binary-encounter-Bethe (BEB) theory on Hartree-Fock orbitals with an ωB97M-V threshold run on gaseous CrI3, name: chromium triiodide (remark: not checked against measurements; its ionization threshold is unsure; Hartree-Fock's electronic state may differ from DFT's) finished: total electron-impact ionization cross section at 70 eV = 17.8 Å², total electron-impact ionization cross section at 100 eV = 16.5 Å², total electron-impact ionization cross section at 200 eV = 12.3 Å², total electron-impact ionization cross section at 500 eV = 6.93 Å², total electron-impact ionization cross section at 1000 eV = 4.15 Å²
binary-encounter-Bethe (BEB) theory on Hartree-Fock orbitals with an ωB97M-V threshold run on gaseous Ga(NHMe), name: (methylamido)gallium (remark: not checked against measurements) finished: total electron-impact ionization cross section at 70 eV = 8.65 Å², total electron-impact ionization cross section at 100 eV = 8.37 Å², total electron-impact ionization cross section at 200 eV = 6.72 Å², total electron-impact ionization cross section at 500 eV = 4.12 Å², total electron-impact ionization cross section at 1000 eV = 2.58 Å²
binary-encounter-Bethe (BEB) theory on Hartree-Fock orbitals with an ωB97M-V threshold run on gaseous AlMe2(OH), name: hydroxodimethylaluminium (remark: not checked against measurements) finished: total electron-impact ionization cross section at 70 eV = 10.5 Å², total electron-impact ionization cross section at 100 eV = 10.2 Å², total electron-impact ionization cross section at 200 eV = 8.09 Å², total electron-impact ionization cross section at 500 eV = 4.73 Å², total electron-impact ionization cross section at 1000 eV = 2.87 Å²
binary-encounter-Bethe (BEB) theory on Hartree-Fock orbitals with an ωB97M-V threshold run on gaseous GeMe2(CF3), name: dimethyl(trifluoromethyl)germanium (remark: not checked against measurements) finished: total electron-impact ionization cross section at 70 eV = 12.5 Å², total electron-impact ionization cross section at 100 eV = 12.7 Å², total electron-impact ionization cross section at 200 eV = 10.6 Å², total electron-impact ionization cross section at 500 eV = 6.55 Å², total electron-impact ionization cross section at 1000 eV = 4.06 Å²
binary-encounter-Bethe (BEB) theory on Hartree-Fock orbitals with an ωB97M-V threshold run on gaseous PtBr2(CO), name: dibromo(carbonyl)platinum (remark: not checked against measurements; Hartree-Fock's electronic state may differ from DFT's) finished: total electron-impact ionization cross section at 70 eV = 14.9 Å², total electron-impact ionization cross section at 100 eV = 14.5 Å², total electron-impact ionization cross section at 200 eV = 11.5 Å², total electron-impact ionization cross section at 500 eV = 6.82 Å², total electron-impact ionization cross section at 1000 eV = 4.15 Å²
binary-encounter-Bethe (BEB) theory on Hartree-Fock orbitals with an ωB97M-V threshold run on gaseous InO, name: indium monoxide (remark: not checked against measurements) finished: total electron-impact ionization cross section at 70 eV = 5.48 Å², total electron-impact ionization cross section at 100 eV = 5.48 Å², total electron-impact ionization cross section at 200 eV = 4.66 Å², total electron-impact ionization cross section at 500 eV = 2.97 Å², total electron-impact ionization cross section at 1000 eV = 1.87 Å²
binary-encounter-Bethe (BEB) theory on Hartree-Fock orbitals with an ωB97M-V threshold run on gaseous InFBr, name: bromofluoroindium (remark: not checked against measurements) finished: total electron-impact ionization cross section at 70 eV = 8.40 Å², total electron-impact ionization cross section at 100 eV = 8.28 Å², total electron-impact ionization cross section at 200 eV = 6.85 Å², total electron-impact ionization cross section at 500 eV = 4.24 Å², total electron-impact ionization cross section at 1000 eV = 2.64 Å²
binary-encounter-Bethe (BEB) theory on Hartree-Fock orbitals with an ωB97M-V threshold run on gaseous SH(NEt2), name: (diethylamido)hydridosulfur (remark: not checked against measurements) finished: total electron-impact ionization cross section at 70 eV = 16.6 Å², total electron-impact ionization cross section at 100 eV = 16.1 Å², total electron-impact ionization cross section at 200 eV = 12.7 Å², total electron-impact ionization cross section at 500 eV = 7.39 Å², total electron-impact ionization cross section at 1000 eV = 4.46 Å²
binary-encounter-Bethe (BEB) theory on Hartree-Fock orbitals with an ωB97M-V threshold run on gaseous MoH2Cl2, name: dichlorodihydridomolybdenum (remark: not checked against measurements; Hartree-Fock's electronic state may differ from DFT's) finished: total electron-impact ionization cross section at 70 eV = 11.1 Å², total electron-impact ionization cross section at 100 eV = 10.8 Å², total electron-impact ionization cross section at 200 eV = 8.49 Å², total electron-impact ionization cross section at 500 eV = 4.95 Å², total electron-impact ionization cross section at 1000 eV = 2.99 Å²
binary-encounter-Bethe (BEB) theory on Hartree-Fock orbitals with an ωB97M-V threshold run on gaseous La(SiH3)Cl2, name: dichloro(silyl)lanthanum (remark: not checked against measurements; Hartree-Fock's electronic state may differ from DFT's) finished: total electron-impact ionization cross section at 70 eV = 16.3 Å², total electron-impact ionization cross section at 100 eV = 15.3 Å², total electron-impact ionization cross section at 200 eV = 11.5 Å², total electron-impact ionization cross section at 500 eV = 6.46 Å², total electron-impact ionization cross section at 1000 eV = 3.85 Å²
binary-encounter-Bethe (BEB) theory on Hartree-Fock orbitals with an ωB97M-V threshold run on gaseous InH2(hmds), name: (bis(trimethylsilyl)amido)dihydridoindium (remark: not checked against measurements) finished: total electron-impact ionization cross section at 70 eV = 29.8 Å², total electron-impact ionization cross section at 100 eV = 28.9 Å², total electron-impact ionization cross section at 200 eV = 22.8 Å², total electron-impact ionization cross section at 500 eV = 13.4 Å², total electron-impact ionization cross section at 1000 eV = 8.11 Å²
binary-encounter-Bethe (BEB) theory on Hartree-Fock orbitals with an ωB97M-V threshold run on gaseous CoCl2(tmeda), name: dichloro(tetramethylethylenediamine)cobalt (remark: not checked against measurements; Hartree-Fock's electronic state may differ from DFT's) finished: total electron-impact ionization cross section at 70 eV = 27.6 Å², total electron-impact ionization cross section at 100 eV = 27.3 Å², total electron-impact ionization cross section at 200 eV = 22.3 Å², total electron-impact ionization cross section at 500 eV = 13.5 Å², total electron-impact ionization cross section at 1000 eV = 8.26 Å²
binary-encounter-Bethe (BEB) theory on Hartree-Fock orbitals with an ωB97M-V threshold run on gaseous MgCl(OtBu), name: (tert-butoxo)chloromagnesium (remark: not checked against measurements) finished: total electron-impact ionization cross section at 70 eV = 18.0 Å², total electron-impact ionization cross section at 100 eV = 17.5 Å², total electron-impact ionization cross section at 200 eV = 13.8 Å², total electron-impact ionization cross section at 500 eV = 8.05 Å², total electron-impact ionization cross section at 1000 eV = 4.87 Å²
binary-encounter-Bethe (BEB) theory on Hartree-Fock orbitals with an ωB97M-V threshold run on gaseous Nb(NtBu)Cl2, name: (tert-butylimido)dichloroniobium (remark: not checked against measurements; Hartree-Fock's electronic state may differ from DFT's) finished: total electron-impact ionization cross section at 70 eV = 22.2 Å², total electron-impact ionization cross section at 100 eV = 21.6 Å², total electron-impact ionization cross section at 200 eV = 17.2 Å², total electron-impact ionization cross section at 500 eV = 10.1 Å², total electron-impact ionization cross section at 1000 eV = 6.09 Å²
binary-encounter-Bethe (BEB) theory on Hartree-Fock orbitals with an ωB97M-V threshold run on gaseous BMe3(NCMe), name: (acetonitrile)trimethylboron (remark: not checked against measurements) finished: total electron-impact ionization cross section at 70 eV = 17.9 Å², total electron-impact ionization cross section at 100 eV = 17.3 Å², total electron-impact ionization cross section at 200 eV = 13.6 Å², total electron-impact ionization cross section at 500 eV = 7.92 Å², total electron-impact ionization cross section at 1000 eV = 4.79 Å²
binary-encounter-Bethe (BEB) theory on Hartree-Fock orbitals with an ωB97M-V threshold run on gaseous HfCl3, name: hafnium trichloride (remark: not checked against measurements; Hartree-Fock's electronic state may differ from DFT's) finished: total electron-impact ionization cross section at 70 eV = 13.0 Å², total electron-impact ionization cross section at 100 eV = 12.5 Å², total electron-impact ionization cross section at 200 eV = 9.69 Å², total electron-impact ionization cross section at 500 eV = 5.59 Å², total electron-impact ionization cross section at 1000 eV = 3.36 Å²
binary-encounter-Bethe (BEB) theory on Hartree-Fock orbitals with an ωB97M-V threshold run on gaseous InH(OH), name: hydrido(hydroxo)indium (remark: not checked against measurements) finished: total electron-impact ionization cross section at 70 eV = 6.28 Å², total electron-impact ionization cross section at 100 eV = 6.26 Å², total electron-impact ionization cross section at 200 eV = 5.27 Å², total electron-impact ionization cross section at 500 eV = 3.32 Å², total electron-impact ionization cross section at 1000 eV = 2.08 Å²
binary-encounter-Bethe (BEB) theory on Hartree-Fock orbitals with an ωB97M-V threshold run on gaseous SiMe(SH), name: methyl(sulfanyl)silicon (remark: not checked against measurements) finished: total electron-impact ionization cross section at 70 eV = 10.6 Å², total electron-impact ionization cross section at 100 eV = 9.86 Å², total electron-impact ionization cross section at 200 eV = 7.35 Å², total electron-impact ionization cross section at 500 eV = 4.10 Å², total electron-impact ionization cross section at 1000 eV = 2.44 Å²
binary-encounter-Bethe (BEB) theory on Hartree-Fock orbitals with an ωB97M-V threshold run on gaseous BHCl, name: chlorohydridoboron (remark: not checked against measurements) finished: total electron-impact ionization cross section at 70 eV = 5.52 Å², total electron-impact ionization cross section at 100 eV = 5.25 Å², total electron-impact ionization cross section at 200 eV = 4.02 Å², total electron-impact ionization cross section at 500 eV = 2.29 Å², total electron-impact ionization cross section at 1000 eV = 1.37 Å²
binary-encounter-Bethe (BEB) theory on Hartree-Fock orbitals with an ωB97M-V threshold run on gaseous MoSCl2, name: dichlorosulfidomolybdenum (remark: not checked against measurements; Hartree-Fock's electronic state may differ from DFT's) finished: total electron-impact ionization cross section at 70 eV = 13.5 Å², total electron-impact ionization cross section at 100 eV = 13.0 Å², total electron-impact ionization cross section at 200 eV = 10.1 Å², total electron-impact ionization cross section at 500 eV = 5.88 Å², total electron-impact ionization cross section at 1000 eV = 3.54 Å²
binary-encounter-Bethe (BEB) theory on Hartree-Fock orbitals with an ωB97M-V threshold run on gaseous GaHCl, name: chlorohydridogallium (remark: not checked against measurements) finished: total electron-impact ionization cross section at 70 eV = 6.81 Å², total electron-impact ionization cross section at 100 eV = 6.50 Å², total electron-impact ionization cross section at 200 eV = 5.12 Å², total electron-impact ionization cross section at 500 eV = 3.11 Å², total electron-impact ionization cross section at 1000 eV = 1.95 Å²
binary-encounter-Bethe (BEB) theory on Hartree-Fock orbitals with an ωB97M-V threshold run on gaseous SiCl2(CO), name: carbonyldichlorosilicon (remark: not checked against measurements) finished: total electron-impact ionization cross section at 70 eV = 11.8 Å², total electron-impact ionization cross section at 100 eV = 11.4 Å², total electron-impact ionization cross section at 200 eV = 8.92 Å², total electron-impact ionization cross section at 500 eV = 5.18 Å², total electron-impact ionization cross section at 1000 eV = 3.13 Å²
binary-encounter-Bethe (BEB) theory on Hartree-Fock orbitals with an ωB97M-V threshold run on gaseous TeI2, name: tellurium diiodide (remark: not checked against measurements) finished: total electron-impact ionization cross section at 70 eV = 15.2 Å², total electron-impact ionization cross section at 100 eV = 13.7 Å², total electron-impact ionization cross section at 200 eV = 9.80 Å², total electron-impact ionization cross section at 500 eV = 5.31 Å², total electron-impact ionization cross section at 1000 eV = 3.11 Å²
binary-encounter-Bethe (BEB) theory on Hartree-Fock orbitals with an ωB97M-V threshold run on gaseous Zr(SiCl3)Cl3, name: trichloro(trichlorosilyl)zirconium (remark: not checked against measurements; Hartree-Fock's electronic state may differ from DFT's) finished: total electron-impact ionization cross section at 70 eV = 23.6 Å², total electron-impact ionization cross section at 100 eV = 22.8 Å², total electron-impact ionization cross section at 200 eV = 17.7 Å², total electron-impact ionization cross section at 500 eV = 10.2 Å², total electron-impact ionization cross section at 1000 eV = 6.14 Å²
binary-encounter-Bethe (BEB) theory on Hartree-Fock orbitals with an ωB97M-V threshold run on gaseous CFClBr, name: bromochlorofluoromethyl radical (remark: not checked against measurements) finished: total electron-impact ionization cross section at 70 eV = 9.01 Å², total electron-impact ionization cross section at 100 eV = 8.86 Å², total electron-impact ionization cross section at 200 eV = 7.13 Å², total electron-impact ionization cross section at 500 eV = 4.24 Å², total electron-impact ionization cross section at 1000 eV = 2.59 Å²
binary-encounter-Bethe (BEB) theory on Hartree-Fock orbitals with an ωB97M-V threshold run on gaseous WH5, name: tungsten pentahydride (remark: not checked against measurements; Hartree-Fock's electronic state may differ from DFT's) finished: total electron-impact ionization cross section at 70 eV = 7.59 Å², total electron-impact ionization cross section at 100 eV = 7.19 Å², total electron-impact ionization cross section at 200 eV = 5.53 Å², total electron-impact ionization cross section at 500 eV = 3.18 Å², total electron-impact ionization cross section at 1000 eV = 1.92 Å²
binary-encounter-Bethe (BEB) theory on Hartree-Fock orbitals with an ωB97M-V threshold run on gaseous InCpCl2, name: dichloro(cyclopentadienyl)indium (remark: not checked against measurements) finished: total electron-impact ionization cross section at 70 eV = 20.0 Å², total electron-impact ionization cross section at 100 eV = 19.4 Å², total electron-impact ionization cross section at 200 eV = 15.5 Å², total electron-impact ionization cross section at 500 eV = 9.22 Å², total electron-impact ionization cross section at 1000 eV = 5.63 Å²
binary-encounter-Bethe (BEB) theory on Hartree-Fock orbitals with an ωB97M-V threshold run on gaseous Sb(vinyl)Cl2, name: dichloro(vinyl)antimony (remark: not checked against measurements) finished: total electron-impact ionization cross section at 70 eV = 14.9 Å², total electron-impact ionization cross section at 100 eV = 14.2 Å², total electron-impact ionization cross section at 200 eV = 10.9 Å², total electron-impact ionization cross section at 500 eV = 6.19 Å², total electron-impact ionization cross section at 1000 eV = 3.70 Å²
binary-encounter-Bethe (BEB) theory on Hartree-Fock orbitals with an ωB97M-V threshold run on gaseous AlMe2(hfac), name: (hexafluoroacetylacetonato)dimethylaluminium (remark: not checked against measurements) finished: total electron-impact ionization cross section at 70 eV = 21.7 Å², total electron-impact ionization cross section at 100 eV = 22.5 Å², total electron-impact ionization cross section at 200 eV = 19.6 Å², total electron-impact ionization cross section at 500 eV = 12.5 Å², total electron-impact ionization cross section at 1000 eV = 7.81 Å²
binary-encounter-Bethe (BEB) theory on Hartree-Fock orbitals with an ωB97M-V threshold run on gaseous CoBr(CO)2, name: bromodicarbonylcobalt (remark: not checked against measurements; Hartree-Fock's electronic state may differ from DFT's) finished: total electron-impact ionization cross section at 70 eV = 11.4 Å², total electron-impact ionization cross section at 100 eV = 11.4 Å², total electron-impact ionization cross section at 200 eV = 9.64 Å², total electron-impact ionization cross section at 500 eV = 6.08 Å², total electron-impact ionization cross section at 1000 eV = 3.82 Å²
binary-encounter-Bethe (BEB) theory on Hartree-Fock orbitals with an ωB97M-V threshold run on gaseous SiH3SiH, name: silylsilylene (remark: not checked against measurements) finished: total electron-impact ionization cross section at 70 eV = 8.84 Å², total electron-impact ionization cross section at 100 eV = 8.03 Å², total electron-impact ionization cross section at 200 eV = 5.76 Å², total electron-impact ionization cross section at 500 eV = 3.13 Å², total electron-impact ionization cross section at 1000 eV = 1.84 Å²
binary-encounter-Bethe (BEB) theory on Hartree-Fock orbitals with an ωB97M-V threshold run on gaseous ReO2Me, name: methyldioxorhenium (remark: not checked against measurements; Hartree-Fock's electronic state may differ from DFT's) finished: total electron-impact ionization cross section at 70 eV = 9.48 Å², total electron-impact ionization cross section at 100 eV = 9.57 Å², total electron-impact ionization cross section at 200 eV = 8.04 Å², total electron-impact ionization cross section at 500 eV = 4.94 Å², total electron-impact ionization cross section at 1000 eV = 3.05 Å²